BiK$_3$O$_3$ [I$\bar{4}$3m] by r²SCAN => lattice vibrational free energy at 50 K 39 meV/atom, lattice vibrational free energy at 100 K 35 meV/atom, lattice vibrational free energy at 200 K 16 meV/atom, lattice vibrational free energy at 298 K -13 meV/atom, lattice vibrational free energy at 600 K -142 meV/atom, lattice vibrational free energy at 1000 K -371 meV/atom
Ca$_3$BCNCl$_2$ [Pnma] by r²SCAN => static dielectric constant κ 9.8
terbium formate [R3m], hole carriers by HSE => S (300 K, doping 1e+18 cm⁻³) 792 μV K⁻¹, S (300 K, doping 1e+19 cm⁻³) 593 μV K⁻¹, S (300 K, doping 1e+20 cm⁻³) 395 μV K⁻¹, S (300 K, doping 1e+21 cm⁻³) 194 μV K⁻¹
MgCd2Te3 [Cc] by r2SCAN+rVV10 and r2SCAN (remark: signs depend on the cell's orientation) => piezoelectric charge constant (d$_{11}$) 2.5 pC/N, piezoelectric charge constant (d$_{12}$) -2.4 pC/N, piezoelectric charge constant (d$_{13}$) -0.1 pC/N, piezoelectric charge constant (d$_{15}$) 3.5 pC/N, piezoelectric charge constant (d$_{24}$) 4.2 pC/N, piezoelectric charge constant (d$_{26}$) -4.6 pC/N
Sr3SmRhO6 [R-3c], at 600 K by r²SCAN => percentage ratio of third-order to harmonic forces under classical thermal sampling 21, percent 4-phonon contribution to τ⁻¹ of heat-carrying phonons 9, percentage of κ$_{lat}$ carried by phonon coherences 21
SnGaAgTe$_4$ [I$\bar{4}$], mobile electrons by HSE06 + SOC => S (300 K, doping 1e+18 cm⁻³) -379 μV K⁻¹, S (300 K, doping 1e+19 cm⁻³) -191 μV K⁻¹, S (300 K, doping 1e+20 cm⁻³) -68 μV K⁻¹, S (300 K, doping 1e+21 cm⁻³) -41 μV K⁻¹
In$_4$CuAg$_3$Te$_8$ [P$\bar{4}$], at 300 K by r2SCAN+rVV10 => a-axis lattice thermal conductivity of a single 100 nm grain 1.0 W m-1 K-1, lattice thermal conductivity κ$_L$ of an individual 100 nm crystallite along the b axis 1.0 W m-1 K-1, c-axis lattice thermal conductivity of a single 100 nm grain 0.86 W m-1 K-1
magnesium plumbide [Fm$\bar{3}$m] by r2SCAN + SOC (remark: The undoped crystal's own electrons and holes change the coefficient by 10 μV/K or more up to 10²⁰ per cm³ at 300 K, up to 10²⁰ at 600 K and up to 10²⁰ at 900 K, and the second set's often at heavier doping and lower temperature too. Those values, of which some even have their sign reversed, hang on the overlap, and on giving electrons and holes the same relaxation time. r2SCAN can close a real gap. HSE06 gives these bands no gap) => thermoelectric power of the undoped crystal at 300 K -61 μV K⁻¹, thermoelectric power of the undoped crystal at 600 K -76 μV K⁻¹, thermoelectric power of the undoped crystal at 900 K -83 μV K⁻¹
ditellurium pentoxide [P2$_1$], mobile electrons by r2SCAN + SOC => peak thermoelectric power factor per relaxation time at 300 K 6.7 ×10¹⁰ W/(m K² s), peak thermoelectric power factor per relaxation time at 600 K 16 ×10¹⁰ W/(m K² s), peak thermoelectric power factor per relaxation time at 900 K 24 ×10¹⁰ W/(m K² s)
Ru$_4$Cu$_3$NaO$_{12}$ [Im$\bar{3}$] by r²SCAN => net magnetization 0.30 μ_B/atom
monoclinic silver(I,III) oxide by r²SCAN => r.m.s. amplitude of vibration of silver parallel to the a axis at 298 K 0.111 angstrom, r.m.s. amplitude of vibration of silver parallel to the b axis at 298 K 0.121 angstrom, Ag c-axis RMS displacement at 298 K 0.109 angstrom, r.m.s. amplitude of vibration of oxygen parallel to the a axis at 298 K 0.111 angstrom, r.m.s. amplitude of vibration of oxygen parallel to the b axis at 298 K 0.116 angstrom, O c-axis RMS displacement at 298 K 0.098 angstrom
NaCsS [P4/nmm], mobile electrons by r2SCAN + SOC => S (900 K, doping 1e+18 cm⁻³) -624 μV K⁻¹, S (900 K, doping 1e+19 cm⁻³) -427 μV K⁻¹, S (900 K, doping 1e+20 cm⁻³) -234 μV K⁻¹, S (900 K, doping 1e+21 cm⁻³) -71 μV K⁻¹
Ag$_2$CaBaP$_2$ [P$\bar{3}$m1] by r2SCAN + SOC (remark: The undoped crystal's own electrons and holes change the coefficient by 10 μV/K or more up to 10¹⁹ per cm³ at 600 K and up to 10¹⁹ at 900 K, and the second set's often at heavier doping and lower temperature too. Those values hang on the gap, and on giving electrons and holes the same relaxation time. r2SCAN usually makes a gap too narrow. HSE06 gives these bands a gap of 0.56 eV) => number density of carriers of each sign without doping at 300 K 1.1e+17 cm^-3, number density of carriers of each sign without doping at 600 K 4.1e+18 cm^-3, number density of carriers of each sign without doping at 900 K 1.8e+19 cm^-3
CoCaSi$_2$O$_6$ [C2/c] by r2SCAN+U => per cent change in a-axis length for a unit-cell volume change of 1 per cent 0.32, axial strain ε$_b$ (%) at a volume strain of 1% 0.42, percent expansion of the c axis for 1% volume expansion 0.36
calcium orthovanadate [R$\bar{3}$m], hole carriers by HSE06 + SOC => S (900 K, doping 1e+18 cm⁻³) 815 μV K⁻¹, S (900 K, doping 1e+19 cm⁻³) 616 μV K⁻¹, S (900 K, doping 1e+20 cm⁻³) 419 μV K⁻¹, S (900 K, doping 1e+21 cm⁻³) 229 μV K⁻¹
Cr$_5$TlS$_8$ [C2/m] by r2SCAN and PBEsol+U => strongest infrared line wavenumber 349 1/cm, intensity of the strongest infrared line 903 km/mol, total intensity of the IR-active modes 4456 km/mol, highest polar LO phonon frequency 387 1/cm